At the r2SCAN+rVV10//rev-vdW-DF2 level, the reaction Ni(tmeda)Cl2* → NiCl2* + tmeda* on Ni/Si-terminated NiSi(111) precovered with 7.8 Ni per nm² (1.54 nm² cell, tmeda: tetramethylethylenediamine) (remark: the same calculation in rev-vdW-DF2 missed its lab check on clean surfaces' barriers; an adsorbed state may be short-lived; it may split as it lands; the path may rise further; only an estimate, as no saddle converged; may be bound too weakly, as this method favours another spin) shows a reaction barrier measured from the adsorbed reactant of 0.34 eV.
According to HSE06 ΔSCF on r2SCAN geometries, an O atom (neighbours Ga at 1.95 Å (which has 4 O), In at 2.09 Å (4 O), In at 2.26 Å (5 O), In at 2.43 Å (6 O); 2.96 Å from the defect) at an O vacancy holding one H (charge +1; as H on metal; the missing O was bonded to 2 In and 2 Ga; nearest metals Ga at 1.9 Å, In at 2.3 Å, Ga at 2.5 Å, In at 2.8 Å and Ga at 3.6 Å) in amorphous In-Ga-Zn oxide (In:Ga:Zn = 2:3:1) (remark: not checked against measurements; a learned potential made the glass; without the cell's charged background, about 0.2 eV higher per unit of positive charge) has an O 1s XPS binding energy shift vs. the mean over O atoms in the defect-free film of 0.73 eV.
According to PBEsol, the band of the antisymmetric Hf-Cl stretch of Cl bonded to Hf (one mode per cell) at the reacting site after the step Hf-O-H* + HfCl4 → Hf-O-HfCl3* + HCl (earlier: HfCl4 binds at O-H and loses Cl as HCl, then H2O replaces the grafted group's Cl with OH, releasing HCl (three times)) on α-cristobalite SiO2(101) with a single-silanol density of 4.9 nm⁻² (1.6 nm² per periodic cell) (remark: such values missed their lab check in r2SCAN+rVV10; the product may have lower forms; less sure, as it couples to atoms that were held) has a harm. freq. of 306 1/cm.
According to r2SCAN+rVV10, a top Al atom (originally bonded to 6 F) carrying 1 N2H4 on alpha-AlF3 (01-12), 6-fold coordinated site (1.92 nm² slab cell) (remark: a state may be metastable) has a net Bader charge on the Al atom of 2.64 e, a total Bader charge of the ligands of 0.09 e, an outward displacement Δz of the aluminum atom of -0.28 angstrom, a length of the shortest bond between Al and a surface atom of 1.75 angstrom and a number of unbroken bonds between the Al atom and the surface of 5.
At the ωB97X-D3(BJ) level, the product-complex minimum on the gas-phase potential energy surface for the protolysis NiClI + HI → NiI2 + HCl (S = 1) shows a scissile Ni–Cl bond distance of 2.42 angstrom, a Mayer bond order of the reaction's scissile Ni–Cl bond of 0.39, a scissile H–I bond distance of 4.72 angstrom, a Mayer bond order of the reaction's scissile H–I bond of 0.00, a Ni-I internuclear distance for the bond formed in going from reactants to products of 2.42 angstrom and a Mayer bond order of the new Ni–I bond made by the reaction of 1.20.
According to r2SCAN, an isolated [110] wire in vacuum, 1.05 nm in diameter, of cubic intermetallic PtAl2 (No. 225) (21 atoms per unit cell, composition Al14Pt7, T = 300 K, transport along the wire axis) (remark: not checked against measurements; partly reconstructed from the ideal cut) has a ballistic conductance G_b with E_F shifted by -0.2 eV of 5.88 G₀, a ballistic conductance G_b with E_F shifted by -0.1 eV of 5.96 G₀, a ballistic conductance G_b with E_F shifted by +0.1 eV of 6.55 G₀ and a ballistic conductance G_b with E_F shifted by +0.2 eV of 5.14 G₀.
According to ωB97M-V/SMD//B3LYP-D4 with no outer waters, the aqueous species VF5(OH)²⁻ (S = 1/2 state in an octahedral environment) has a HOMO level of -9.593 eV, an E_LUMO (possibly a diffuse state) of -0.222 eV, a ΔE_solv (continuum model) of -877.4 kJ mol⁻¹ and a μ (center-of-mass origin) of 2.93 D.
At the HISS level, a defect pair of a silicon monovacancy and a scandium-on-silicon substitution in 4H-SiC (hexagonal and quasi-cubic Si sites, net spin 2 μB at charge -1 and 3 μB at charge -2, metastable configuration at charge -1) (remark: the same atoms are lower as another defect; may be a broken-symmetry spin state; the spin is unsure; the pair isn't bound at some charges; such values missed their lab check) shows a relaxation energy in charge state -1, from the equilibrium geometry of charge state -2 of 0.25 eV, a Huang-Rhys parameter for charge state -1, from the relaxed geometry of charge state -2 of 3.5, an energy of the effective phonon mode at charge -1, 1D configuration coordinate for the -1/-2 transition of 60 meV, a relaxation energy in charge state -2, from the equilibrium geometry of charge state -1 of 0.25 eV, a Huang-Rhys parameter for charge state -2, from the relaxed geometry of charge state -1 of 3.4 and an energy of the effective phonon mode at charge -2, 1D configuration coordinate for the -1/-2 transition of 59 meV.
According to RPBE on r2SCAN+rVV10 geometries, single Y atom on free-standing ML h-BN with an N-rich 5-7 tilt grain boundary (N-N bonds, misorientation 21.8°) (remark: the same calculation in r2SCAN+rVV10 missed its lab check; the highest hop lies on one face, not in the crossing) has a saddle-point energy for permeation relative to the free atom of 0.55 eV and a transition-state energy of through-layer migration, adatom on the pristine layer as reference of 0.49 eV.
At the r2SCAN level, an H atom (neighbours In at 1.85 Å (which has 5 O), In at 1.97 Å (4 O); nearest O at 2.83 and 2.89 Å) at an O vacancy holding one H (charge -1; as H on metal; the missing O was bonded to 3 In and 1 Ga; nearest metals In at 2.1 Å, In at 2.2 Å, Ga at 2.5 Å, In at 2.7 Å and In at 3.6 Å) in non-crystalline In-Ga oxide of metal composition In:Ga = 3:1 (remark: such values missed their lab check, which had only other elements; a learned potential made the glass; it may ionize in a larger cell; metals trap two of the electrons, and in HSE06 such forms are almost never as stable as charge +1) shows a quadrupolar coupling C_Q(²H) of 0.064 MHz and a η (EFG) of 0.13.
According to r2SCAN+rVV10, a Si atom (bonded to N and 3 C) of intact adsorbed SiMe3(NMe2) on adsorbate-free In2O3(111) in the bixbyite structure (surface concentration Γ = 0.56 nm⁻²) has a d(Si–N) of 1.83 angstrom, a smallest bonded Si–C distance of 1.86 angstrom, a length of the longest silicon–carbon bond of 1.88 angstrom and a z coordinate relative to the highest non-hydrogen atom of the slab without adsorbate of 2.3 angstrom.
At the r2SCAN+rVV10 level, an unsupported ultrathin film of alpha-phase Al2O3 (corundum, R-3c) consisting of 6 cation layers parallel to (11-20) (top and bottom surfaces each with 1 × (3 O removed, 2 N put in their place) per 36 Å² in-plane cell, indices in the 4.8 × 4.8 × 13.0 Å basis) (remark: not checked against measurements) shows a surface relaxation of the metal-layer spacing d_1,2 compared with the bulk crystal (first layer outermost, mean of both surfaces) of -1.0 %, a surface relaxation of the metal-layer spacing d_2,3 compared with the bulk crystal (first layer outermost, mean of both surfaces) of 0.5 % and a surface relaxation of the metal-layer spacing d_3,4 compared with the bulk crystal (first layer outermost, mean of both surfaces) of 0.0 %.
At the HISS + one-dimensional multiphonon theory with HSE06 coupling level, a defect pair of sulfur on a lattice site and germanium on a lattice site in diamond cubic Si (No. 227) (net magnetization 0 μB (q = +2), 1 μB (q = +1)) (remark: the carrier changes its orbital on the way; other routes probably dominate; such values missed their lab check badly, and real capture can be far faster) shows a hole capture cross-section σ_p at 300 K via direct multiphonon emission, defect charge q = +1 before capture of 4.8e-22 cm².
At the r2SCAN on HSE06 geometries level, copper on a lattice site in Ge-I (at the measured lattice, charge -1, spin 1, about C3v symmetry, nucleus: Ge with 4 Ge at 2.45 to 2.46 Å, 6.15 Å from the atom with the most spin, mean of 6 alike) (remark: the ground state is unsure; probably depends on the cell's size; sensitive to the k-mesh) shows a spin-up minus spin-down electron count in the atom's Voronoi cell of 0.033 electrons.
At the harmonic transition-state theory on optB88-vdW//rev-vdW-DF2 level, SiH3Cl* dissociation into SiH3* and Cl* on Si-terminated TaSi2(10-12) with 7.9 preadsorbed Br atoms per nm² (slab cell with a surface area of 1.53 nm²) (remark: the same calculation in rev-vdW-DF2 missed its lab check on clean surfaces' barriers; the surface itself rearranges; the layer rearranges into a lower form than its reference; an adsorbed state may be short-lived; the layer has a lower arrangement that the search missed; the layer rearranges into a higher form than its reference, and a lower one may exist; may include a further rebuilding of the surface) shows a base-10 logarithm of the per-site reverse rate constant in s⁻¹ at 300 °C and unit coverages of 4.4.
At the HSE06 on r2SCAN geometries level, a Zn atom (neighbours O at 1.95, 1.95 and 2.04 Å; H at 1.58 Å; nearest metal Ga at 2.71 Å; 1.58 Å from the defect) at an O vacancy holding one H (charge 0; as H on metal; the missing O was bonded to 1 Ga and 3 Zn; nearest metals Zn at 1.8 Å, Ga at 1.9 Å, Zn at 1.9 Å, Zn at 2.0 Å and Zn at 3.7 Å) in non-crystalline Ga-Zn oxide of metal composition Ga:Zn = 1:1 (remark: not checked against measurements; a learned potential made the glass; it may ionize in a larger cell; the isotropic part lacks core polarization; this form is never the stable one in HSE06) shows an isotropic ⁶⁷Zn hyperfine coupling constant of 51.5 MHz, a principal ⁶⁷Zn hyperfine coupling constant of smallest magnitude of 48.4 MHz, an intermediate-magnitude ⁶⁷Zn A-tensor principal component of 49.5 MHz and a largest-magnitude principal value of the ⁶⁷Zn hyperfine tensor of 56.5 MHz.